According to r²SCAN+rVV10, ZrSiSe/GaTe monolayer has an unrelaxed work of separation W_sep of 0.280 J m-2, a monolayer–substrate separation of 3.395 Å, a WF of the contact of 4.915 eV and a vacuum level (VL) shift due to the added sheet of -0.064 eV. At the DFT (r2SCAN) level, RuAl on a ZnSe(001) substrate shows a specific interface energy γ_i of 0.79 J m-2. At the r²SCAN+rVV10 level, F-43m GaN(110) on Pm-3m LaAlO3(110) shows a work of separation per unit area of 2.28 J m-2, a shortest distance across the interface of 1.86 Å and an interface dipole barrier of 0.78 eV. At the r²SCAN with HSE06 band edges level, ScGa2 on CdS(0001) (remark: this method failed its lab check) shows an electron barrier height of -0.35 eV and a hole barrier height of 2.51 eV. At the DFT (r2SCAN) level, ScGa3 on ZnO(0001) shows a specific interface energy γ_i of -4.25 J m-2. According to r²SCAN+rVV10, trigonal Si3N4(10-10) on an orthorhombic SrRuO3(100) substrate (remark: an idealized interface; this method failed its lab check) has a clamped-ion inverse interface capacitance of 1.3 m²/F and an added EOT (electronic response only) of 0.4 Å. According to r²SCAN+rVV10, hexagonal ZnS(10-10) [4H polytype] on an orthorhombic MgTi2O5(001) substrate has a work of separation per unit area of 0.54 J m-2, a shortest distance across the interface of 1.95 Å and an interface dipole barrier of 1.41 eV. At the r²SCAN with HSE06 band edges level, Pd3Sn on an AlAs(001) substrate (remark: this method failed its lab check) shows an electron barrier height of 0.86 eV and a hole barrier height of 1.13 eV. At the DFT (r2SCAN) level, As_Ge or As_Si at the SiO2/Si0.75Ge0.25(001) interface (1.66 x 10^14 cm^-2) (remark: a nearly equal site gives another shift; energies inside the oxide are probably several eV too high; an idealized interface; this method failed its lab check) shows a relative energy E_rel at the silicon site in the 1st atomic plane of Si0.75Ge0.25 (main interface site taken as zero) of 2.95 eV, an E(Si site, bulk SiO2) − E(main interface site) of 6.27 eV and an E(O site, bulk SiO2) − E(main interface site) of 0.81 eV. At the DFT (r2SCAN) level, Pd5B2 on a 3C-SiC(001) substrate shows a specific interface energy γ_i of 1.30 J m-2. At the r²SCAN with HSE06 band edges level, Pt3Pb on a SiGe(001) substrate (remark: this method failed its lab check) shows an electron barrier height of 0.76 eV and a hole barrier height of 0.27 eV. According to r²SCAN+rVV10, monoclinic ZnAs2(100) on a tetragonal BaWO4(001) substrate has a work of separation per unit area of 0.50 J m-2, a shortest distance across the interface of 2.13 Å and an interface dipole barrier of 1.13 eV. At the r²SCAN+rVV10 level, hexagonal MnSb(10-10) on a tetragonal AlInP2(100) [zincblende (110)] substrate (remark: this method failed a lab check: work of separation) shows a work of separation per unit area of 1.36 J m-2. At the r²SCAN+rVV10 level, hexagonal K3Bi(0001) on a rhombohedral La4Ti3O12(01-12) substrate shows a work of separation per unit area of 0.81 J m-2, a shortest distance across the interface of 2.54 Å and an interface dipole barrier of 0.03 eV. According to DFT (r2SCAN), the a-SiO2–TaV interface (remark: a learned potential made the glass) has an effective work function of the metal on the dielectric of 4.152 eV, a vacuum WF of the gate electrode with the dielectric removed of 3.930 eV and an unrelaxed work of separation of 2.381 J m-2. At the r²SCAN+rVV10 with HSE06 band edges level, a tetragonal Ca4P2O(001)/TiO2(100) (P42/mnm) junction shows a barrier height for holes going from Ca4P2O to TiO2 of 2.64 eV and a barrier height for electrons going from TiO2 to Ca4P2O of 1.30 eV. At the r²SCAN+rVV10 with HSE06 band edges level, a trigonal ZrS2(0001)/trigonal SrMg2N2(0001) junction shows a barrier height for holes going from ZrS2 to SrMg2N2 of -0.78 eV and a barrier height for electrons going from SrMg2N2 to ZrS2 of -2.06 eV. According to r²SCAN+rVV10, tetragonal ThOS(001) on a rhombohedral Ba3P2O8(0001) substrate has a work of separation per unit area of 0.27 J m-2, a shortest distance across the interface of 3.42 Å and an interface dipole barrier of 0.43 eV. At the r²SCAN+rVV10 level, orthorhombic perovskite-structured LaScO3(001) covered by Pd(111) (remark: this method failed a lab check: a work of adhesion's change between two substrates) shows an interface separation energy of 1.50 J m-2, an adhesion energy W_ad (capped at twice the metal's surface energy) of 1.50 J m-2 and a Young's contact angle of 102 °. At the a dielectric-dependent hybrid+SOC level, Sr0.5Pb0.5SnO3/Ba0.5Ca0.5SnO3 on Sr0.5Pb0.5SnO3(001) shows a barrier height for holes going from Sr0.5Pb0.5SnO3 to Ba0.5Ca0.5SnO3 of 1.158 eV, a calculated band gap E_g of Sr0.5Pb0.5SnO3 of 3.290 eV and a calculated band gap E_g of Ba0.5Ca0.5SnO3 of 3.942 eV. At the r²SCAN+rVV10 level, hexagonal BN(0001) on a tetragonal BaHCl(001) substrate shows a work of separation per unit area of 0.26 J m-2, a shortest distance across the interface of 3.19 Å and an interface dipole barrier of -0.54 eV. At the HSE06 with r²SCAN's spin-orbit shift level, 1L-MoSe2/1L-ZrS2 shows a calculated band gap E_g of ZrS2 of 1.981 eV and a calculated band gap E_g of MoSe2 of 1.795 eV. At the r²SCAN+rVV10 with HSE06 band edges level, 1L-WTeS/1L-arsenene (remark: this method failed a lab check: barrier for holes) shows a barrier height for holes going from arsenene to WTeS of 0.275 eV. According to hybrid DFT (HSE06), Mg_Ga or Mg_In at the In0.25Ga0.75N/GaN(0001) interface (2.85 x 10^14 cm^-2) has an E(Ga site, bulk GaN) − E(main interface site) of 0.08 eV, a relative energy E_rel at the gallium site in the 1st atomic plane of GaN (main interface site taken as zero) of -0.01 eV, a relative energy (In site in the 2nd atomic layer of In0.25Ga0.75N vs. main interface site) of 0.00 eV and an E(In site, bulk In0.25Ga0.75N) − E(main interface site) of 0.01 eV. At the HSE06+SOC level, the AlSb–Hg0.3125Zn0.6875Se0.125Te0.875 heterointerface, (110) orientation, at the in-plane lattice constant of InAs shows a barrier height for holes going from AlSb to Hg0.3125Zn0.6875Se0.125Te0.875 of 0.219 eV, a calculated band gap E_g of AlSb of 1.362 eV and a calculated band gap E_g of Hg0.3125Zn0.6875Se0.125Te0.875 of 1.022 eV. At the r²SCAN+rVV10 level, paratellurite-structured TeO2(100) covered by K(110) (remark: the interface didn't stay intact) shows an equilibrium interfacial distance d_0 of -3.86 Å. According to r²SCAN+rVV10 with HSE06 band edges, a tetragonal CdSnP2(110)/cubic BeTe(110) junction (remark: not checked against measurements) has a barrier height for holes going from CdSnP2 to BeTe of -0.09 eV and a barrier height for electrons going from BeTe to CdSnP2 of -1.27 eV. At the r²SCAN+rVV10 level, I-42d CdSnP2(110) on I-42d CuAlTe2(110) shows a work of separation per unit interface area of 1.39 J m-2, a minimum film–substrate interatomic distance of 2.22 Å and an interface dipole potential step of 0.07 eV. At the r²SCAN+rVV10 with HSE06 band edges level, Cmcm NiB(110) on I41/a CaMoO4(001) (remark: this method failed a lab check: a barrier's change between two metals on one substrate) shows an electron barrier height of 0.66 eV and a hole barrier height of 4.16 eV. According to r²SCAN+rVV10, monolayer PtS2 on TiSe2 has an unrelaxed work of separation W_sep of 0.328 J m-2, a monolayer–substrate separation of 2.991 Å, a WF of the contact of 5.526 eV and a vacuum level (VL) shift due to the added sheet of 0.011 eV. According to DFT (r2SCAN), the a-HfO2–crystalline Ru interface, interfacial oxygen 7 nm⁻² (remark: a learned potential made the glass) has a vacuum WF of the gate electrode with the dielectric removed of 6.117 eV and an unrelaxed work of separation of 1.600 J m-2. According to r²SCAN with HSE06 band edges, ScGa on a c-BN(001) substrate (remark: this method failed its lab check) has an electron barrier height of 3.29 eV and a hole barrier height of 2.49 eV.